We ran LDA on the (110) surface of Na<sub>2</sub>LiRhH<sub>6</sub> [Fm-3m] (10.2 Å thin film) (remark: doubtful: it includes the strain energy of another functional's geometry) and found that its surface energy is 0.6 J/m2.

We ran r2SCAN+SOC on the (10-11) surface of PbHfO<sub>3</sub> (lead hafnate) [R-3] (13.9 Å thin film) (remark: doubtful: it includes the strain energy of another functional's geometry) and found that its surface energy is 1.0 J/m2.

When the (100) surface of Nb8Sn [I4/mmm] (9.8 Å film) is calculated with r2SCAN, the surface energy is 2.6 J/m2.

We ran PET-OMat-S (machine-learned potential) on the (110) surface of Pb<sub>2</sub>Sn<sub>2</sub>SSe<sub>3</sub> [P4mm] (6.0 Å thin film) and found that its surface energy is 0.1 J/m2.

When the (100) surface of YNbSi [P4/nmm] (5.9 Å thin film) is calculated with r2SCAN, the surface energy is 1.9 J/m2.

When the (110) surface of Y<sub>3</sub>Zn<sub>2</sub>Si<sub>4</sub> [C2/m] (11.3 Å thin film) is calculated with PBEsol, the surface energy is 1.4 J/m2.

When the (11-20) surface of Lu2Te3 [R-3] (3.7 Å film) is calculated with PET-OMAD-S (machine-learned potential), the surface energy is 0.6 J/m2.

When the (110) surface of L10 FeNi (3.5 Å thin film) is calculated with EAM (force field), the surface energy is 1.7 J/m2.

When the (001) surface of CsTl<sub>2</sub>NbTe<sub>4</sub> [I-42m] (9.0 Å thin film) is calculated with PET-OMAD-S (machine-learned potential), the surface energy is 0.1 J/m2.

We ran PBEsol on the (10-11) surface of Sn<sub>3</sub>As<sub>2</sub>S<sub>6</sub> [P-3] (13.2 Å thin film) and found that its surface energy is 0.1 J/m2.

We ran PBEsol on the (100) surface of Cu<sub>2</sub>InAlTe<sub>4</sub> [I-4] (15.2 Å thin film) and found that its surface energy is 0.6 J/m2.

We ran vdW-DF on the (100) surface of Co2AgCu [I4/mmm] (7.1 Å film) (remark: doubtful: it includes the strain energy of another functional's geometry) and found that its surface energy is 1.4 J/m2.

We ran r2SCAN on the (010) surface of Be<sub>2</sub>HgZnSe<sub>4</sub> [Cm] (7.7 Å thin film) and found that its surface energy is 0.2 J/m2.

We ran PET-OMAD-S (machine-learned potential) on the (11-20) surface of HfZrBiSb [P-3m1] (6.2 Å thin film) and found that its surface energy is 1.2 J/m2.

When the (10-10) surface of Sc<sub>3</sub>CuZn<sub>3</sub>Si<sub>2</sub> [P-62m] (16.6 Å thin film) is calculated with PBEsol, the surface energy is 1.8 J/m2.

When the (100) surface of InGaPSb [Pmm2] (6.3 Å thin film) is calculated with PBEsol, the surface energy is 0.5 J/m2.

We ran HISS on the (100) surface of SrTe3 [P-421m] (3.9 Å film) (remark: doubtful: it includes the strain energy of another functional's geometry) and found that its surface energy is 0.3 J/m2.

When the (100) surface of HfSi<sub>2</sub>C<sub>3</sub> [Imm2] (4.8 Å thin film) is calculated with r2SCAN+D3(BJ), the surface energy is 2.5 J/m2.

When the (10-10) surface of ScAgSe<sub>2</sub> [P-3m1] (6.7 Å thin film) is calculated with MACE-MPA-0 (machine-learned potential), the surface energy is 0.4 J/m2.

We ran PET-MAD-S 1.6 (machine-learned potential) on the (110) surface of Hf<sub>2</sub>InB<sub>2</sub> [Cmmm] (6.1 Å thin film) and found that its surface energy is 2.3 J/m2.

When the (100) surface of AgCu3 [P4/nmm] (6.8 Å film) is calculated with r2SCAN, the surface energy is 1.5 J/m2.

We ran r2SCAN on the (010) surface of IrCo<sub>5</sub>Al<sub>6</sub> [Cmmm] (18.2 Å thin film) and found that its surface energy is 2.4 J/m2.

When the (010) surface of In<sub>4</sub>GaP<sub>4</sub>Sb [Imm2] (8.4 Å thin film) is calculated with PBEsol, the surface energy is 0.6 J/m2.

When the (010) surface of BeHgS<sub>2</sub> [Pmn2<sub>1</sub>] (7.6 Å thin film) is calculated with HSE06, the surface energy is 0.3 J/m2.